uncovered (0001) face of ruthenium, surface Ru atom (bonded to H and 9 Ru, and to B of the adsorbate; level with the adsorbate-free surface's top heavy atom; one of 3 alike) beside intact adsorbed BH3, areal coverage of 0.99 per square nanometer | r²SCAN on r²SCAN+rVV10 geometries | Bader charge of Ru (ground state) 0.01 e | Bader charge of Ru (with the core hole, counting its charge) -0.28 e